With PBE0, we obtain for a Si monovacancy in disilicon dinitride oxide (Si$_2$N$_2$O) (space group No. 36) (remark: v_Si can rearrange into a lower defect) a metastable transition level above valence band (0/-1) of 3.27 eV. With r2SCAN with HSE06 band edges, we obtain for a Na antisite on the Cu site in NaCuZrS$_3$ (space group No. 63) (growth conditions most conducive to defect formation) a formation energy with Fermi level in mid gap of 2.09 eV. With r2SCAN+rVV10 with HSE06 band edges, we obtain for a S monovacancy in PtP$_2$S$_6$ (space group No. 5) (direct coordinates 0.24 0.84 0.24, Wyckoff symbol 4c) (remark: further charges may be stable) a zero phonon line (hole capture at charge -1) of 1.20 eV, a relaxation energy (hole capture at charge -1) of 0.19 eV, a mean phonon energy (hole capture at charge -1) of 32 meV, a lower bound on the Huang Rhys factor (hole capture at charge -1) of 5.8, a classical barrier to nonradiative capture (hole capture at charge -1) of 1.38 eV and an emission peak if radiative (hole capture at charge -1) of 1.01 eV. Calculations on Pd and Ti on each other's sites in B19 TiPd (space group Pmma) (charge: 0) with r2SCAN yield an energy to exchange two nearby atoms of 1.00 eV. With r2SCAN+rVV10 with HSE06 band edges, we obtain for a Sb monovacancy in chalcopyrite CdSiSb$_2$ (growth conditions most conducive to defect formation) (remark: further charges may be stable) a formation energy with Fermi level in mid gap of 1.43 eV. Calculations on F on O's site in rutile TiO2 (space group P42/mnm) (in the growth that favours it most) with r2SCAN with HSE06 band edges (remark: further charges may be stable) yield a formation energy with Fermi level at valence band top (charge +1) of -2.92 eV and a formation energy with Fermi level at valence band top (charge 0) of 0.28 eV. Calculations on a substitutional Pm impurity at the Ca site in Ba$_2$CaAl$_2$As$_4$ (space group No. 12) with HSE06 (remark: 4f levels left out) yield a transition level above valence band (+1/0) of 0.82 eV and a transition level below conduction band (+1/0) of 0.01 eV. Calculations on the (111) face of half-Heusler MgCuSb (space group No. 216) (terminated by a half-occupied layer of Mg, with Sb beneath) with r2SCAN yield a work function of 3.12 eV. Calculations on a random solid solution of CuB₀.₈₇₅In₀.₁₂₅S₂ (space group I4̄2d, No. 122) with r2SCAN yield a mean nearest neighbour distances (In–S) of 2.40 Å and a mean nearest neighbour distances (B–S) of 1.96 Å. Calculations on an As monovacancy in BeSiAsP (space group No. 9) with HSE06 yield a transition level above valence band (+1/0) of 0.86 eV, a transition level below conduction band (+1/0) of 0.85 eV, a transition level above valence band (0/-1) of 1.48 eV and a transition level below conduction band (0/-1) of 0.23 eV. With r2SCAN with HSE06 band edges, we obtain for interstitial Cu in zinc-blende BP (space group F-43m) a transition level above valence band (+1/0) of 1.91 eV and a transition level below conduction band (+1/0) of 0.05 eV. Calculations on the (001) face of Ca$_4$N$_2$S (space group No. 63) (CaS-terminated, with Ca beneath, from the bulk band edges) with HSE06 yield an electron affinity of 1.24 eV. Calculations on BaTaSe$_3$ (space group No. 194) with r2SCAN+rVV10 yield a nearest neighbours (Ta–Se) of 2.61 Å and a nearest neighbours (Ba–Se) of 3.54 Å. Calculations on a F self-interstitial in Li$_2$B$_6$O$_9$F$_2$ (space group No. 9) with r2SCAN with HSE06 band edges yield a unpaired electrons (charge +1) of 0.00, a unpaired electrons (charge 0) of 1 and a unpaired electrons (charge -1) of 0.00. With r2SCAN, we obtain for an isolated Zr solute atom in D019 WCo$_3$ (space group No. 194) (remark: it replaces W) a heat of solution at saturation of 0.55 eV and a change of volume of 5.4 Å³ per solute atom. Calculations on BaYbI$_4$ (space group No. 10) with r2SCAN+rVV10 yield an exfoliation energy of 9.4 meV/Å², an exfoliation energy of 62 meV/atom, an exfoliation energy from a better stacking of 9.9 meV/Å² and a layer ionisation energy of 3.74 eV. Calculations on the (010) face of Ba$_7$TeSe$_5$ (space group No. 63) (terminated by a half-occupied layer of Ba, with 2 Ba and Te beneath) with r2SCAN+rVV10 yield a work function of 3.23 eV. Calculations on the (111) face of half-Heusler ThNiSn (Sn-terminated, with Ni beneath, from the bulk band edges) with HSE06 yield an electron affinity of 4.09 eV. With HSE06, we obtain for the (130) surface of In2Te2S (space group Imm2) (ending in In over Te, from the bulk band edges) an electron affinity of 4.73 eV. Calculations on the (001) face of CoTi$_2$S$_4$ (space group No. 12) (S-terminated, with Ti beneath) with r2SCAN yield an outer atoms move out from slab middle (S) of 0.09 Å. Calculations on TiP$_2$Se$_6$ (space group No. 146) with r2SCAN+rVV10 yield a layer thickness between outermost nuclei of 3.39 Å, a layer strain when freed of 0.3 %, a layer spacing in the crystal of 6.63 Å and a shortest contact between layers of 3.81 Å. With HSE06, we obtain for a substitutional N impurity at the O site neighboring a substitutional Sc impurity at the Hf site in monoclinic hafnia (space group No. 14) (remark: N_O–Sc_Hf(+4) has rearranged away from the named sites) a net spin moment (charge +4) of 0 μB. With r2SCAN with HSE06 band edges, we obtain for a substitutional C impurity at the O site in calcium peroxide (CaO$_2$) (space group No. 15) (at the chemical potentials of the host's decomposition phases) (remark: further charges may be stable) a formation energy with Fermi level at valence band top (charge +2) of 4.12 eV, a formation energy with Fermi level at valence band top (charge +1) of 5.33 eV and a formation energy with Fermi level at valence band top (charge 0) of 6.13 eV. Calculations on a substitutional Li impurity at the Ca site in ilmenite-type calcium tin oxide with r2SCAN with HSE06 band edges yield an emission width at 300 K (electron capture at charge 0) of 0.64 eV.